According to PBE0, the Al<sub>Si</sub>-V<sub>O</sub> associate in sinoite (Si<sub>2</sub>N<sub>2</sub>O) (remark: at or just beyond a band edge in HSE06) has a (-/2-) double acceptor level above the valence band of 7.15 eV and a (-/2-) double acceptor level below the conduction band of 0.21 eV.
According to hybrid DFT (HSE06), the F<sub>O</sub>-Y<sub>Hf</sub> associate in monoclinic HfO<sub>2</sub> (remark: at or just beyond a band edge in HSE06) has a (-/2-) double acceptor level above the valence band of 5.79 eV and a (-/2-) double acceptor level below the conduction band of -0.10 eV.
According to r2SCAN with HSE06 band edges, the F<sub>O</sub> defect in β-Al<sub>2</sub>TiO<sub>5</sub> (Wyckoff position 8f (0, 0.04, 0.62)) has a (+/0) donor level above the valence band of 3.83 eV and a donor ionization energy (+/0) of 0.93 eV.
According to hybrid DFT (HSE06), the Ti<sub>Al</sub> defect in 2H-AgAlO<sub>2</sub> (remark: further charges may be stable) has a (+/0) donor level above the valence band of 2.35 eV and a donor ionization energy (+/0) of 0.49 eV.
At the hybrid DFT (HSE06) level, the H<sub>i</sub> defect in Ba<sub>2</sub>MgAs<sub>2</sub> (space group #36) shows a (+/-) transition level above the valence band of 0.76 eV and a (+/-) transition level below the conduction band of 0.70 eV.
According to hybrid DFT (HSE06), the C<sub>N</sub> defect in Mg<sub>2</sub>PN<sub>3</sub> (space group #36) (site 4a: 0 0.39 0.12) has an acceptor ionization energy (0/-) of 1.52 eV and a (0/-) acceptor level below the conduction band of 3.54 eV.
At the hybrid DFT (HSE06) level, the V<sub>S</sub> defect in Zn<sub>4</sub>SeS<sub>3</sub> (space group #160) (site 3a: 0 0 0.56) (remark: further charges may be stable) shows a (2+/0) transition level above the valence band of 1.25 eV, a (2+/0) transition level below the conduction band of 1.47 eV, a (0/2-) transition level above the valence band of 2.50 eV and a (0/2-) transition level below the conduction band of 0.22 eV.
According to r2SCAN+rVV10 with HSE06 band edges, the Cd<sub>Ag</sub> defect in AgCd<sub>2</sub>InS<sub>4</sub> (space group #121) has a (+/0) donor level above the valence band of 1.74 eV and a donor ionization energy (+/0) of 0.02 eV.